Task: estimate the hybrid DFT (HSE06) result for RbKS [Pnma].
Answer: mean atomic volume 32.9 Å³/atom

Task: estimate the DFT (PBEsol) result for Rb2SeCl4Br2 [I4/mmm].
Answer: mean atomic volume 29.1 Å³/atom

Task: estimate the DFT (PBEsol) result for InAl [Cmcm, orthorhombic].
Answer: B0 53 GPa

Q: What does r2SCAN+D3(BJ) give for In3GaTeS3 [Pm, monoclinic]?
A: The ⟨ε∞⟩ is 9.230 and the polarization-averaged long-wavelength refractive index is 3.038.